Simulation summary

bare cubic TaN(100), distorted, surface Ta atom (bonded to 5 N, and to O and N of the adsorbate; 0.2 Å below the adsorbate-free surface's top heavy atom) beside intact adsorbed N2O, coverage 0.65 per nm² by r2SCAN ΔSCF on r2SCAN+rVV10 geometries (remark: its lab check passed, but had no case like this; the thin slab distorts; the surface is metastable, as it has a lower form; the slab is probably too thin, so it may be 0.4 eV off; at best metastable, as a reacted form is lower) → ΔE_B(Ta 4f7/2) relative to the substrate line 0.67 eV, Ta 4f7/2 initial-state shift vs. the substrate line 0.51 eV, final-state term of ΔE_B(Ta 4f7/2) relative to the substrate peak 0.16 eV
p(2×2) asymmetric-dimer reconstruction of clean Si(100), Ta atom (bonded to 5 F, and to Si of the surface) of intact adsorbed TaF5, surface coverage 0.85 nm⁻² by r2SCAN ΔSCF on r2SCAN+rVV10 geometries (remark: not checked against measurements; partly dissociated, with a bond stretched by over 18%; less sure, as electrons probably drifted into a level that the hole pulls down; less sure for a transition metal in a compound) → Ta 4f7/2 binding energy shift relative to Ta bonded to 5 F in gas-phase TaF₅ -3.84 eV, electronic relaxation part of the tantalum 4f7/2 XPS shift, referenced to Ta attached to 5 F in TaF₅ vapour -3.34 eV